Computed values

Formula	Space group	System	Method	Remark	Result
Al1 Ga1 Ni1 Pt2 Ti1	No. 25	superlattice with a 1 + 1 repeat	DFT-HSE06	doubtful: it includes the strain energy of another functional's geometry	formation energy per atom -0.76 eV atom⁻¹
ordered Mo₁.₅W₁.₅Ge	No. 155	superlattice with a 1 + 1 repeat	r²SCAN-L	doubtful: it includes the strain energy of another functional's geometry	formation energy per atom 0.05 eV atom⁻¹
InGaV2O8	P2	1 + 1 superlattice	DFT-HSE06	-	average volume per atom 10.3 Å³ per atom
Al4 Co1 Ni1 Pt2	No. 47	-	DFT-r2SCAN	doubtful: it includes the strain energy of another functional's geometry	formation energy per atom -0.82 eV atom⁻¹
In2 N1 Ti2	No. 166	-	DFT (LDA)	doubtful: it includes the strain energy of another functional's geometry	formation energy per atom -1.14 eV atom⁻¹
3R-AgScO₂	-	-	DFT-r2SCAN	-	mh* (harmonic average over directions) 0.723 m_0
Co1 In2	No. 123	-	SevenNet-0 (machine-learned potential)	-	Hill shear modulus 23.11 GPa; Young's modulus E in the Hill approximation 64.14 GPa; single-crystal elastic constant C11 123.8 GPa; single-crystal elastic constant C12 67.28 GPa; single-crystal elastic constant C13 78.37 GPa; single-crystal elastic constant C33 176.5 GPa
Ga1 Ir1 Ru1 Ti1	No. 166	superlattice with a 2 + 2 repeat	DFT-PBEsol	-	electron band mass 0.94 m_0
S1 Se1 Sn1	No. 156	superlattice with a 2 + 2 repeat	HSE06+D3	-	crystal density 5.067 g cm⁻³; mean nearest-neighbour (NN) spacing 2.614 angstrom; lattice parameter a 3.730 angstrom; length of lattice vector c 12.50 angstrom; mean S–neighbor distance (3 nearest neighbors) 2.584 angstrom; mean Se–neighbor distance (3 nearest neighbors) 2.673 angstrom
Co4 Ni1	No. 71	-	MVS	-	magnetic moment per atom 1.59 Bohr magnetons per atom
Mg2Ga2S5	-	sheet, two layers, parallel, S over S	HISS	-	CBM depth below vacuum 3.47 eV
Li2Au2Ni	Pmmn	2 + 2 superlattice	BEEF-vdW	doubtful: it includes the strain energy of another functional's geometry	formation energy per atom -0.23 eV atom⁻¹
Co8 Ni1 Pd1	No. 47	superlattice with a 1 + 1 repeat	MACE-MPA-0 (machine-learned potential)	-	formation energy per atom 0.04 eV atom⁻¹
Cr1 Fe1 Ga1 Ru1	No. 216	-	SevenNet-0 (machine-learned potential)	-	formation energy per atom -0.16 eV atom⁻¹
Ag1 Mo1 Ru4 Ti2	No. 123	-	DFT-r2SCAN	-	density of electronic states g(E) within roughly 0.4 eV on either side of the Fermi level 0.618 states/eV per atom
Hf1 Se4 V1	No. 164	-	DFT (LDA)	-	magnetic moment per atom 0.18 Bohr magnetons per atom